Simulation summary

Crystal & System & Theory & Remark & Oxygen-17 quadrupolar coupling C_Q [MHz] & ηQ \\
\hline
amorphous InGaZnO4 & O atom (bonded to 3 In and 1 Zn; 3.62 Å from the defect) at an O vacancy (charge 0; the missing O was bonded to 1 In and 3 Zn; nearest metals In at 1.5 Å, Zn at 2.0 Å, Zn at 2.1 Å, Zn at 2.2 Å and Ga at 3.9 Å) & r2SCAN & such values missed their lab check; a learned potential made the glass & -2.09 & 0.48 \\